DFT results

Formula	Case	Functional	Remark	Apparent activation energy relative to the separated neutral dangling bond and gas-phase HCl [eV]
Ge•(Si₂Ge) dangling bond near the relaxed Si0.5Ge0.5(001)/SiO2 boundary	0.5 Å into the Si0.5Ge0.5 from interface 2, total charge 0, reaction: Ge• + HCl → Ge-Cl + H	RPBE	one path at one site in one model; a route with other bond changes is lower; the released atom ends up bonded, not free; not checked against measurements	1.75
Ga dangling-bond centre with two As and one O neighbours near the interface of Al2O3 and cation-terminated In0.5Ga0.5As(001)	0.5 Å into the In0.5Ga0.5As from interface 1, the upper cation-terminated (001) face of In0.5Ga0.5As against Al2O3, total charge 0, reaction: among the atoms of Ga• + HCl, a step that breaks As-In, In-O, O-Al and Cl-H and forms In-O, In-Cl, Ga-H and Al-O	r2SCAN+rVV10	one path at one site in one model; a more direct path may be much lower; an end point may not be fully relaxed; not checked against measurements	-0.27